Computed values

We ran r2SCAN on RuBiSb in P21/c, #14 and found that its single-crystal elastic constant C46 is -0.2 GPa.
We ran r2SCAN+rVV10 on Ba6PdSe5 in C2/m and found that its single-crystal elastic constant C11 is 67.1 GPa, its single-crystal elastic constant C12 is 21.1 GPa, its single-crystal elastic constant C13 is 28.7 GPa, its single-crystal elastic constant C22 is 67.1 GPa, its single-crystal elastic constant C23 is 28.7 GPa and its single-crystal elastic constant C33 is 59.4 GPa.
We ran r2SCAN on YAuSe2 in Ima2, #46 and found that its single-crystal elastic constant C11 is 128 GPa, its single-crystal elastic constant C12 is 45.6 GPa, its single-crystal elastic constant C13 is 24.1 GPa, its single-crystal elastic constant C22 is 116 GPa, its single-crystal elastic constant C23 is 26.5 GPa and its single-crystal elastic constant C33 is 62.5 GPa.
We ran r2SCAN on Sc2Cr4Al3C3 in C2/c, #15 and found that its single-crystal elastic constant C11 is 306 GPa, its single-crystal elastic constant C12 is 55.0 GPa, its single-crystal elastic constant C13 is 66.2 GPa, its single-crystal elastic constant C22 is 303 GPa, its single-crystal elastic constant C23 is 68.2 GPa and its single-crystal elastic constant C33 is 265 GPa.